Computed values

Q: What does r²SCAN give for AsBa2GaPd6 [R-3m]?
A: The near-Fermi-level density of states (DOS, window half-width ≈ 0.2 eV) is 0.291 states/eV per atom, the arithmetic mean of the Voigt and Reuss shear moduli is 21.92 GPa, the Hill Young's modulus EH is 60.69 GPa, the elastic stiffness c11 is 133.3 GPa, the elastic stiffness c12 is 67.98 GPa and the elastic stiffness c13 is 69.18 GPa.

Task: estimate the r2SCAN+rVV10 result for Se6Sn5 [R-3m].
Answer: near-Fermi-level density of states (DOS, window half-width ≈ 0.4 eV) 0.391 states/eV per atom

Q: What does r2SCAN+D3(BJ) give for 1T-ZrTe2 [P-3m1] (+1.6% uniaxial strain along [1-100], other dimensions held)?
A: The avg. NN distance rNN is 2.905 angstrom, the shortest center-to-vertex distance in the Zr coordination polyhedron is 2.905 angstrom and the d_max from Zr to its first coordination shell is 2.916 angstrom.

Task: estimate the LDA result for CrMo2NPt [P4/mmm].
Answer: volume per atom 12.3 A^3/atom

Q: What does PET-OMAD-S (machine-learned potential) give for ZrGe [P63/mmc] (started as NiAs type)?
A: The energy relative to the Pnma phase is 279.1 meV/atom.

Q: What does PBEsol give for BaFeLa2 [R-3m]?
A: The elastic stiffness c13 is 12.70 GPa, the elastic stiffness c33 is 33.73 GPa, the elastic stiffness c44 is 5.86 GPa, the Voigt-Reuss-Hill Poisson ratio ν_VRH is 0.325, the polycrystalline longitudinal elastic wave velocity vl is 2.331 km/s and the transverse wave speed cT in a polycrystalline solid is 1.188 km/s.

Task: estimate the HSE12s result for Ti2FePd9 [P4/mmm] (+3% shear strain between [001] and [100]).
Answer: calculated VBM–CBM gap 0.00 eV

Q: What does PBEsol give for Mg8TiSi3O16 [Pm]?
A: The direction-averaged hole mass mh (harmonic mean) is 2.094 m0 and the median photon energy of the optical transitions is 10.73 eV.